When CH₃CH adsorbed on the Ru(0001) surface is calculated with optB88-vdW//rev-vdW-DF2 (remark: the same calculation in rev-vdW-DF2 missed its lab check), the formation energy relative to CH₄(g) and H₂(g) is 1.00 eV. When MoO(NH2)Cl3 adsorbed on Mo/N-terminated β-Mo2N(001) is calculated with r2SCAN+rVV10//rev-vdW-DF2 (remark: the same calculation in rev-vdW-DF2 missed its lab check), the formation energy referenced to solid Mo and gas-phase HCl, NH₃, H₂O and H₂ is -7.49 eV.